First-principles data

When Te2SeO7 (Pmn21) is measured, the density is 4.82 g/cm³ (directly measured density, not X-ray). According to r²SCAN, Te2SeO7 in #31 has a density ρ of 4.73 g/cm^3, a signed distance to the hull of all other phases (positive above) of 23 meV per atom and a cohesive energy Ec of 3.58 eV per atom.
According to the study of a defect (r2SCAN, against HSE06's band edges), As on O's site in Cu2O in Pn-3m has a defect formation energy E_f (EF at midgap, most favorable chemical potentials) of 2.36 eV.
According to r2SCAN+rVV10, BaSrAu2Bi2 intermetallic in #164 has a mean atomic volume of 30.6 Å³/atom.
According to r2SCAN+U, the neutral Si vacancy in CaVSi2O6 in #15 (at the Si-rich extreme) has a defect formation energy of 4.32 eV.
Measurements on CaCrO4 (I41/amd) find a formation enthalpy of -1379 kJ/mol (298.15 K). At the r²SCAN level, chromatite (CaCrO4) shows an enthalpy of formation of -2.54 eV per atom.
At the r²SCAN level, Ag2MnGeTe4 in #82 shows a maximum local moment m_max of 4.34 μB, a μ_0M_s of 0.00 T and an energy of the lowest non-ferromagnetic order relative to the ferromagnetic state of -14 meV per magnetic atom.
According to r²SCAN, Sr3Sc2O6 in I4/mmm has a (001) surface energy (lowest-energy termination) of 0.785 J m⁻².
According to r2SCAN+U, a (010) slab of ZrVO4 (zirconium vanadium oxide) in #13 has an anion-site hydrogen adsorption energy ΔE_ads of -0.83 eV.
At the G0W0@r2SCAN (with r2SCAN's spin-orbit coupling added) level, BiOS in I4/mmm shows a computed G0W0+SOC direct band gap of 1.58 eV and a computed difference between the direct and fundamental band gaps (G0W0+SOC) of 0.56 eV.
At the r²SCAN level, the (100) surface of Cd2SnAs4 in Pnma shows a surface energy σ of 0.45 J m⁻².
According to r2SCAN+D4, ordered GeTe0.125Se0.875 in #2 has a modulus of rigidity (G) of 18 GPa and a Young's modulus of 43 GPa.
At the G0W0@r2SCAN level, Sc11Nb3O24 (scandium niobium oxide) in #1 shows a bandgap calculated with G0W0 of 5.18 eV.
According to r²SCAN, AuAlS2 (gold aluminum sulfide) in #122 has a mean atomic volume of 20.8 Å³/atom.
At the r²SCAN level, Zr3TaN2 (zirconium tantalum nitride) in #11 shows an enthalpy of formation of -1.27 eV per atom.
According to HSE, Gd3InO6 in R-3 has a computed direct band gap of 5.20 eV and a computed electronic band gap Eg with SOC included of 4.96 eV.
At the r2SCAN+rVV10 level, the Cu interstitial in MgHg2Te3 (magnesium mercury telluride) in #9 shows a binding energy of a single interstitial Cu atom of -1.53 eV, a relaxation volume Ω_rel of an interstitial copper atom of 19.2 Å³ and a change in the cell's net magnetic moment due to a single copper interstitial of 0.00 μB.